| crystal | space group | method | result |
|---|---|---|---|
| La5Ir3 | I-4, No. 82 | r2SCAN, from the Fermi surface | average plasma frequency ωp 0.92 eV |
| In2SiS | P3m1 | r2SCAN | theoretical density 4.37 g/cm³; energy relative to competing phases 162 meV/atom; cohesive energy per atom 3.30 eV/atom; density of states at the Fermi level 0.16 per eV per atom |